With v2-sregTM, we obtain for the (101) face of Mg-Y-Sc compound Mg2Y3Sc in P4/mmm (film thickness 10.4 Å) a density of states within about 0.2 eV of the Fermi level of 1.513 states/eV per atom.
Calculations on the (100) face of Y4N3 (yttrium nitride) in I4/mmm (film thickness 12.2 Å) with HSEsol yield a density of states within about 0.2 eV of the Fermi level of 0.254 states/eV per atom.
With DFT-PBEsol, we obtain for the (100) face of BaCu2P2 (barium copper phosphide) in P4/nmm (film thickness 4.2 Å) a density of states within about 0.2 eV of the Fermi level of 0.460 states/eV per atom.
With HSE12, we obtain for the (001) surface of HfTi5In6 in Immm (6.3 Å film) a density of states within about 0.2 eV of the Fermi level of 0.775 states/eV per atom.
With BEEF-vdW, we obtain for the (10-10) face of Ru-Ni compound Ru5Ni in R32 (film thickness 5.3 Å) a density of states within about 0.2 eV of the Fermi level of 1.658 states/eV per atom.
Calculations on a (100) film of Y2RhNiAl (about 8 Å thick (on the ordered crystal's own axes)) with DFT (r2SCAN) yield a density of states within about 0.2 eV of the Fermi level of 0.807 states/eV per atom.
Calculations on BaGeAs in P-6m2 with optB88-vdW yield a density of states within about 0.2 eV of the Fermi level of 0.423 states/eV per atom and a mean Fermi velocity of 6.767 10⁵ m/s.
Calculations on the (110) face of VO2 (vanadium oxide) in Cmcm (film thickness 4.7 Å) with PBEsol+SOC yield a density of states within about 0.2 eV of the Fermi level of 0.581 states/eV per atom, a largest spin moment on one atom of 1.597 μB and a largest orbital moment on one atom, in size of 0.052 μB.
Calculations on MoAs2 in C2/m with DFT (LDA) yield a density of states within about 0.2 eV of the Fermi level of 0.368 states/eV per atom.
With hybrid DFT (HSE06), we obtain for the Au-Cu compound Au3Cu2 in C2/m a density of states within about 0.2 eV of the Fermi level of 0.226 states/eV per atom.
Calculations on the (100) face of RuCaAsF in P4/nmm (film thickness 8.1 Å) with DFT-PBEsol yield a density of states within about 0.2 eV of the Fermi level of 0.404 states/eV per atom.
With r2SCAN+SOC, we obtain for the (110) surface of MgY2Ag in P4/mmm (13.0 Å film) a density of states within about 0.2 eV of the Fermi level of 1.047 states/eV per atom.
With HSE12s, we obtain for VMoAs4 (vanadium molybdenum arsenide) in Cm a density of states within about 0.2 eV of the Fermi level of 0.327 states/eV per atom.
With HSE12s, we obtain for the (100) surface of V7Co in I4/mmm (4.1 Å film) a density of states within about 0.2 eV of the Fermi level of 1.107 states/eV per atom.
Calculations on the (100) face of Sr-Mg-Ag compound SrMgAg in P4/nmm (film thickness 4.5 Å) with DFT (r2SCAN) yield a density of states within about 0.2 eV of the Fermi level of 0.586 states/eV per atom.
With hybrid DFT (HSE06), we obtain for the (110) face of Pt-Ag-Cu compound PtAgCu2 in P4/mmm (film thickness 3.9 Å) (remark: doubtful) a density of states within about 0.2 eV of the Fermi level of 0.281 states/eV per atom.
Calculations on the (100) surface of CrIr in Pmma (12.5 Å film) with DFT-PBEsol yield a density of states within about 0.2 eV of the Fermi level of 0.890 states/eV per atom.
Calculations on Ga3NPSb in Cm with DFT (r2SCAN) yield a density of states within about 0.2 eV of the Fermi level of 0.099 states/eV per atom.
Calculations on the (010) face of Pd-Cu-Sn compound Pd4CuSn in C2/m (film thickness 8.6 Å) with DFT-PBEsol yield a density of states within about 0.2 eV of the Fermi level of 0.454 states/eV per atom.
Calculations on the (010) face of TiIrO4 (titanium iridium oxide) in Pmn21 (film thickness 9.1 Å) with DFT (r2SCAN) (remark: doubtful: the average over energy may be far from the value at the Fermi level itself, and can even change the other way) yield a density of states within about 0.2 eV of the Fermi level of 0.398 states/eV per atom.
Calculations on the (110) face of Sn2InPd2RhY3 in Amm2 (film thickness 7.1 Å) with hybrid DFT (HSE06) yield a density of states within about 0.2 eV of the Fermi level of 0.317 states/eV per atom.
Calculations on a film, in (10-10) orientation, of Zr3O (zirconium oxide) (~8 Å thick) with vdW-DF3-opt1 yield a density of states within about 0.2 eV of the Fermi level of 0.810 states/eV per atom.
Calculations on the (110) face of Ta-Mo-Mn compound Ta2MoMn in P4/mmm (film thickness 4.4 Å) with DFT (r2SCAN) yield a density of states within about 0.2 eV of the Fermi level of 0.887 states/eV per atom, a spin polarisation near the Fermi level of -41.02 % and a largest spin moment on one atom of 3.243 μB.
Calculations on the (11-20) face of Ru-Ir compound Ru3Ir in P-6m2 (film thickness 8.1 Å) with DFT-PBEsol yield a density of states within about 0.2 eV of the Fermi level of 1.438 states/eV per atom.